{"formula": "NiRhTeO6", "sg": "P42nm", "case": "at 300 K", "xc": "r2SCAN+U", "lattice thermal conductivity [W m⁻¹ K⁻¹]": 29, "isotopically pure lattice thermal conductivity [W m⁻¹ K⁻¹]": 29, "lattice thermal conductivity at a crystallite size of 100 nm [W m⁻¹ K⁻¹]": 15, "lattice thermal diffusivity (D_lat) [mm²/s]": 10, "constant-volume volumetric heat capacity ρc_v [MJ/(m³ K)]": 2.84, "mode-heat-capacity-weighted average anharmonic linewidth as a percentage of frequency": 0.77}
{"formula": "CASN (CaAlSiN3)", "sg": "P21", "case": "T/K = 300", "xc": "DFT (r2SCAN)", "lattice thermal conductivity [W m⁻¹ K⁻¹]": 22, "isotopically pure lattice thermal conductivity [W m⁻¹ K⁻¹]": 22, "lattice thermal conductivity at a crystallite size of 100 nm [W m⁻¹ K⁻¹]": 9.1, "lattice thermal diffusivity (D_lat) [mm²/s]": 9.5, "constant-volume volumetric heat capacity ρc_v [MJ/(m³ K)]": 2.27, "mode-heat-capacity-weighted average anharmonic linewidth as a percentage of frequency": 0.84}
{"formula": "BaMgTe2O7", "sg": "Ama2", "case": "at 600 K", "xc": "DFT (r2SCAN)", "lattice thermal conductivity [W m⁻¹ K⁻¹]": 2.2, "isotopically pure lattice thermal conductivity [W m⁻¹ K⁻¹]": 2.2, "lattice thermal conductivity at a crystallite size of 100 nm [W m⁻¹ K⁻¹]": 1.9, "lattice thermal diffusivity (D_lat) [mm²/s]": 0.82, "constant-volume volumetric heat capacity ρc_v [MJ/(m³ K)]": 2.70, "mode-heat-capacity-weighted average anharmonic linewidth as a percentage of frequency": 4.4}
{"formula": "sodium peroxide (Na2O2)", "sg": "P-62m", "case": "T/K = 300", "xc": "DFT (r2SCAN)", "lattice thermal conductivity [W m⁻¹ K⁻¹]": 4.8, "isotopically pure lattice thermal conductivity [W m⁻¹ K⁻¹]": 4.8, "lattice thermal conductivity at a crystallite size of 100 nm [W m⁻¹ K⁻¹]": 3.9, "lattice thermal diffusivity (D_lat) [mm²/s]": 1.7, "constant-volume volumetric heat capacity ρc_v [MJ/(m³ K)]": 2.87, "mode-heat-capacity-weighted average anharmonic linewidth as a percentage of frequency": 2.9}
{"formula": "SbOF3", "sg": "P212121", "case": "T/K = 600", "xc": "DFT (r2SCAN)", "κ_L along a [W m⁻¹ K⁻¹]": 1.1, "lattice thermal conductivity κ_l in the b direction [W m⁻¹ K⁻¹]": 1.0, "lattice part of the thermal conductivity along c [W m⁻¹ K⁻¹]": 1.2}
{"formula": "BaAgAs", "sg": "P63/mmc", "case": "T/K = 300", "xc": "r2SCAN+rVV10", "κ_L along a [W m⁻¹ K⁻¹]": 3.6, "lattice thermal conductivity κ_l in the b direction [W m⁻¹ K⁻¹]": 3.6, "lattice part of the thermal conductivity along c [W m⁻¹ K⁻¹]": 2.9}
{"formula": "CuMnTeO6", "sg": "P42nm", "case": "T/K = 300", "xc": "r2SCAN+U", "lattice thermal conductivity [W m⁻¹ K⁻¹]": 10, "isotopically pure lattice thermal conductivity [W m⁻¹ K⁻¹]": 10, "lattice thermal conductivity at a crystallite size of 100 nm [W m⁻¹ K⁻¹]": 7.2, "lattice thermal diffusivity (D_lat) [mm²/s]": 3.4, "constant-volume volumetric heat capacity ρc_v [MJ/(m³ K)]": 2.98, "mode-heat-capacity-weighted average anharmonic linewidth as a percentage of frequency": 1.3}
{"formula": "inverse spinel magnesium orthostannate", "sg": "Imma", "case": "T/K = 600", "xc": "DFT (r2SCAN)", "κ_L along a [W m⁻¹ K⁻¹]": 9.6, "lattice thermal conductivity κ_l in the b direction [W m⁻¹ K⁻¹]": 13, "lattice part of the thermal conductivity along c [W m⁻¹ K⁻¹]": 9.3}
{"formula": "ErMoO4F", "sg": "P21/c", "case": "at 300 K", "xc": "DFT (r2SCAN)", "κ_L along a [W m⁻¹ K⁻¹]": 2.8, "lattice thermal conductivity κ_l in the b direction [W m⁻¹ K⁻¹]": 2.4, "lattice part of the thermal conductivity along c [W m⁻¹ K⁻¹]": 3.0}
{"formula": "LaPS", "sg": "Pnma", "case": "at 600 K", "xc": "DFT (r2SCAN)", "κ_L along a [W m⁻¹ K⁻¹]": 2.5, "lattice thermal conductivity κ_l in the b direction [W m⁻¹ K⁻¹]": 3.6, "lattice part of the thermal conductivity along c [W m⁻¹ K⁻¹]": 1.5}
{"formula": "In6Se3S2", "sg": "R-3m", "case": "T/K = 300", "xc": "r2SCAN+rVV10", "remark": "metallic, and in good metals electrons carry most of the heat; the lattice part leaves out scattering by electrons, so may be too high", "κ_L along a [W m⁻¹ K⁻¹]": 0.80, "lattice thermal conductivity κ_l in the b direction [W m⁻¹ K⁻¹]": 0.80, "lattice part of the thermal conductivity along c [W m⁻¹ K⁻¹]": 0.41}
{"formula": "NaGeSbO5", "sg": "C2/c", "case": "T/K = 600", "xc": "DFT (r2SCAN)", "lattice thermal conductivity [W m⁻¹ K⁻¹]": 2.0, "isotopically pure lattice thermal conductivity [W m⁻¹ K⁻¹]": 2.0, "lattice thermal conductivity at a crystallite size of 100 nm [W m⁻¹ K⁻¹]": 1.8, "lattice thermal diffusivity (D_lat) [mm²/s]": 0.66, "constant-volume volumetric heat capacity ρc_v [MJ/(m³ K)]": 3.06, "mode-heat-capacity-weighted average anharmonic linewidth as a percentage of frequency": 7.7}
{"formula": "ZnMnInS4", "sg": "Imma", "case": "at 300 K", "xc": "DFT (r2SCAN)", "remark": "metallic, and in good metals electrons carry most of the heat; the lattice part leaves out scattering by electrons, so may be too high", "lattice thermal conductivity [W m⁻¹ K⁻¹]": 4.9, "isotopically pure lattice thermal conductivity [W m⁻¹ K⁻¹]": 4.9, "lattice thermal conductivity at a crystallite size of 100 nm [W m⁻¹ K⁻¹]": 2.6, "lattice thermal diffusivity (D_lat) [mm²/s]": 2.6, "constant-volume volumetric heat capacity ρc_v [MJ/(m³ K)]": 1.90, "mode-heat-capacity-weighted average anharmonic linewidth as a percentage of frequency": 2.8}
{"formula": "Yb2Ge2O7", "sg": "Fd-3m", "case": "at 300 K", "xc": "DFT (r2SCAN)", "lattice thermal conductivity [W m⁻¹ K⁻¹]": 7.1, "isotopically pure lattice thermal conductivity [W m⁻¹ K⁻¹]": 7.2, "lattice thermal conductivity at a crystallite size of 100 nm [W m⁻¹ K⁻¹]": 4.2, "lattice thermal diffusivity (D_lat) [mm²/s]": 2.5, "constant-volume volumetric heat capacity ρc_v [MJ/(m³ K)]": 2.85, "mode-heat-capacity-weighted average anharmonic linewidth as a percentage of frequency": 2.0}
{"formula": "AgMg3(CO3)4", "sg": "C2", "case": "T/K = 300", "xc": "DFT (r2SCAN)", "lattice thermal conductivity [W m⁻¹ K⁻¹]": 3.7, "isotopically pure lattice thermal conductivity [W m⁻¹ K⁻¹]": 3.7, "lattice thermal conductivity at a crystallite size of 100 nm [W m⁻¹ K⁻¹]": 2.9, "lattice thermal diffusivity (D_lat) [mm²/s]": 1.5, "constant-volume volumetric heat capacity ρc_v [MJ/(m³ K)]": 2.53, "mode-heat-capacity-weighted average anharmonic linewidth as a percentage of frequency": 2.0}
{"formula": "Cs3Ho2Br9", "sg": "R-3c", "case": "T/K = 300", "xc": "r2SCAN+rVV10", "κ_L along a [W m⁻¹ K⁻¹]": 0.29, "lattice thermal conductivity κ_l in the b direction [W m⁻¹ K⁻¹]": 0.29, "lattice part of the thermal conductivity along c [W m⁻¹ K⁻¹]": 0.35}
{"formula": "KPrTe4", "sg": "P4/nbm", "case": "T/K = 300", "xc": "r2SCAN+rVV10", "κ_L along a [W m⁻¹ K⁻¹]": 1.7, "lattice thermal conductivity κ_l in the b direction [W m⁻¹ K⁻¹]": 1.7, "lattice part of the thermal conductivity along c [W m⁻¹ K⁻¹]": 0.62}
{"formula": "KMoO2(AsO4)", "sg": "Pnma", "case": "T/K = 300", "xc": "DFT (r2SCAN)", "κ_L along a [W m⁻¹ K⁻¹]": 1.5, "lattice thermal conductivity κ_l in the b direction [W m⁻¹ K⁻¹]": 2.5, "lattice part of the thermal conductivity along c [W m⁻¹ K⁻¹]": 1.0}
{"formula": "CdSe", "sg": "R3m", "case": "at 300 K", "xc": "r2SCAN+rVV10", "lattice thermal conductivity [W m⁻¹ K⁻¹]": 5.2, "isotopically pure lattice thermal conductivity [W m⁻¹ K⁻¹]": 5.3, "lattice thermal conductivity at a crystallite size of 100 nm [W m⁻¹ K⁻¹]": 2.8, "lattice thermal diffusivity (D_lat) [mm²/s]": 3.7, "constant-volume volumetric heat capacity ρc_v [MJ/(m³ K)]": 1.41, "mode-heat-capacity-weighted average anharmonic linewidth as a percentage of frequency": 2.6, "lab value": "CdSe (P63mc): thermal conductivity 9 W/(m K) (300 K, approximate)"}
{"formula": "Bi2NiGeO6", "sg": "R3", "case": "at 300 K", "xc": "r2SCAN+U", "lattice thermal conductivity [W m⁻¹ K⁻¹]": 3.9, "isotopically pure lattice thermal conductivity [W m⁻¹ K⁻¹]": 3.9, "lattice thermal conductivity at a crystallite size of 100 nm [W m⁻¹ K⁻¹]": 2.5, "lattice thermal diffusivity (D_lat) [mm²/s]": 1.4, "constant-volume volumetric heat capacity ρc_v [MJ/(m³ K)]": 2.78, "mode-heat-capacity-weighted average anharmonic linewidth as a percentage of frequency": 4.1}
{"formula": "BaSr3Bi2O", "sg": "I4mm", "case": "T/K = 600", "xc": "r2SCAN+rVV10", "κ_L along a [W m⁻¹ K⁻¹]": 1.6, "lattice thermal conductivity κ_l in the b direction [W m⁻¹ K⁻¹]": 1.6, "lattice part of the thermal conductivity along c [W m⁻¹ K⁻¹]": 0.60}
{"formula": "LaZnSbS", "sg": "R-3m", "case": "T/K = 300", "xc": "r2SCAN+rVV10", "κ_L along a [W m⁻¹ K⁻¹]": 3.1, "lattice thermal conductivity κ_l in the b direction [W m⁻¹ K⁻¹]": 3.1, "lattice part of the thermal conductivity along c [W m⁻¹ K⁻¹]": 1.3}
{"formula": "Sr2CuO2F2", "sg": "I4/mmm", "case": "T/K = 300", "xc": "DFT (r2SCAN)", "κ_L along a [W m⁻¹ K⁻¹]": 8.5, "lattice thermal conductivity κ_l in the b direction [W m⁻¹ K⁻¹]": 8.5, "lattice part of the thermal conductivity along c [W m⁻¹ K⁻¹]": 4.9}
{"formula": "ordered PtSe0.25S0.75", "sg": "P-4m2", "case": "T/K = 600", "xc": "DFT (r2SCAN)", "κ_L along a [W m⁻¹ K⁻¹]": 22, "lattice thermal conductivity κ_l in the b direction [W m⁻¹ K⁻¹]": 22, "lattice part of the thermal conductivity along c [W m⁻¹ K⁻¹]": 16}